First-principles data

| Formula | Space group | Theory | Mean atomic volume [Å³ per atom] |
|---|---|---|---|
| AgCs2GaF6 | P-3m1, #164 | PET-MAD-S 1.6 (machine-learned potential) | 20.1 |
| CaRhAlSi2 | I-4m2, #119 | mBEEF | 16.9 |